Simulation summary

Formula; Space group; Method; Remark; Result
Ta₂Nb₃Mo₃; Immm; r2SCAN meta-GGA; -; "mean Bader basin volume (Ta) 17.2 Å³; mean Bader basin volume (Nb) 15.5 Å³; mean Bader basin volume (Mo) 18.4 Å³"
Ba₂PtZrO₆; Fm3̄m; r2SCAN meta-GGA; -; "field gradient Vzz (Ba) 0.00 ×10²¹ V/m²; field gradient Vzz (Pt) 0.00 ×10²¹ V/m²; field gradient Vzz (Zr) 0.00 ×10²¹ V/m²; field gradient Vzz (O) 11.3 ×10²¹ V/m²; field gradient's asymmetry (O) 0.00; quadrupole coupling size (O) 6.97 MHz"
Ba2Si2Te5; Pna21; r2SCAN+rVV10; -; mean electron mass 0.59 m_e
KCd₂Cl₅; Cmcm; r2SCAN+rVV10 shifted to the HSE06 gap; -; "refractive index at long wavelengths 1.79; electronic permittivity 3.21; refractive index at 589 nm 1.82; birefringence at long wavelengths 0.021; birefringence at 589 nm 0.024; Abbe number 35"
VCr₂C₂; Cmcm; r2SCAN meta-GGA; -; resistivity times mean free path along worst axis 21.6 ×10⁻¹⁶ Ω m²
ScTiCu₄Zn₂; P4/mmm; r2SCAN meta-GGA; -; "field gradient Vzz (Sc) -0.38 ×10²¹ V/m²; field gradient's asymmetry (Sc) 0.00; quadrupole coupling size (Sc) 2.02 MHz; highest NQR line (Sc) 0.434 MHz; field gradient Vzz (Ti) 0.03 ×10²¹ V/m²; field gradient Vzz (Cu) 0.48 ×10²¹ V/m²"
TaNb₂Te₄S₂; P3m1; r2SCAN+rVV10; -; density 6.86 g/cm³
Pt₅CuZn₆; Cmmm; r2SCAN meta-GGA; -; "nearest neighbours (Pt–Zn) 2.61 Å; nearest neighbours (Cu–Zn) 2.66 Å"
NaI·H₂O; Pmma; r2SCAN+rVV10; -; "energy above hull 2 meV/atom; cohesive energy 3.25 eV/atom; density 3.05 g/cm³; formation energy with spin-orbit coupling -1.226 eV/atom"
C₇H₈Cl₂Pt; C2/c; r2SCAN+rVV10; -; cohesive energy with spin-orbit coupling 4.58 eV/atom
FeRh₂Pt; P4/mmm; r2SCAN meta-GGA; -; "states at the Fermi level per eV per atom of its element (Fe 3d) 0.25; states at the Fermi level per eV per atom of its element (Rh 4d) 0.69; states at the Fermi level per eV per atom of its element (Pt 5d) 0.39"
MgPd₄Au; Cmmm; r2SCAN meta-GGA; -; "mean Bader basin volume (Mg) 5.3 Å³; mean Bader basin volume (Pd) 16.8 Å³; mean Bader basin volume (Au) 20.5 Å³"
Zr₃NiPt₂ZnAl₂; Amm2; r2SCAN meta-GGA; -; "mean Bader basin volume (Zr) 13.7 Å³; mean Bader basin volume (Ni) 22.2 Å³; mean Bader basin volume (Pt) 27.6 Å³; mean Bader basin volume (Zn) 15.4 Å³; mean Bader basin volume (Al) 9.6 Å³"
GeWO₄; C2/c; r2SCAN+U; -; "mean Bader charge (Ge) 1.50 e; mean Bader charge (W) 3.11 e; mean Bader charge (O) -1.15 e"
Sr₄AlSn₃; Pmm2; r2SCAN meta-GGA; metallic, and in good metals electrons carry most of the heat; "bulk over shear modulus 1.42; longitudinal sound speed 3.96 km/s; transverse sound speed 2.39 km/s; mean sound speed 2.64 km/s; Debye temperature 241 K; minimum lattice thermal conductivity 0.46 W/(m K)"
La2RhPtGe4; Amm2; r2SCAN meta-GGA; -; "plasma frequency 4.34 eV; rms Fermi velocity 5.82 ×10⁵ m/s; resistivity times mean free path 16.3 ×10⁻¹⁶ Ω m²; lowest plasma frequency 2.45 eV; highest plasma frequency 5.08 eV; resistivity times mean free path along best axis 12.1 ×10⁻¹⁶ Ω m²"
NbNiPt₆; Fmmm; r2SCAN meta-GGA; -; "mean Bader charge (Nb) 1.69 e; mean Bader charge (Ni) 0.32 e; mean Bader charge (Pt) -0.33 e"
CaZr4S8; R-3m; r2SCAN meta-GGA; -; "reflectance (450 nm) 36 %; reflectance (550 nm) 26 %; reflectance (633 nm) 18 %; reflectance (650 nm) 17 %"
CaCu₄Ga; Cmmm; r2SCAN meta-GGA; -; "elastic constant (C11) 145 GPa; elastic constant (C12) 59.2 GPa; elastic constant (C13) 75.2 GPa; elastic constant (C22) 156 GPa; elastic constant (C23) 75.9 GPa; elastic constant (C33) 184 GPa"
BaCeCrN4; P21/m; r2SCAN meta-GGA; -; volume 16.5 Å³/atom
CsHgPd2F8; P-1; r2SCAN meta-GGA; -; mean spins with what they induce (Pd) 0.50 μB
Sr10As4O3; I4/mmm; r2SCAN+rVV10; -; "mean Bader basin volume (Sr) 20.1 Å³; mean Bader basin volume (As) 47.3 Å³; mean Bader basin volume (O) 15.4 Å³"
LiTlTmCl₅; C2/c; r2SCAN+rVV10; -; mean electron mass 1.30 m_e
Fr₃KCl₄; Cmmm; r2SCAN+rVV10; -; mean electron mass 0.39 m_e